First-principles data

With LDA, we obtain for Cd7BeS6Se2 (P3m1) a calculated min. direct gap of 0.475 eV.